[band alignment in G0W0 (on r²SCAN's bands)] Li2SrO2 in P-3m1, (01-11) surface: ionisation energy of the most stable surface (G₀W₀) = 5.55 eV, depth of the G0W0 quasiparticle conduction band edge below the vacuum level = -1.38 eV
[DFT-r2SCAN] Co3CuGe4 in R3: site magnetic moment (max.) = 0.36 μ_B, μ_0M_s = 0.11 T, modulus of the electron spin polarization P(EF) = 9 %, lowest energy among non-FM spin configurations, referenced to FM = 4 meV per magnetic atom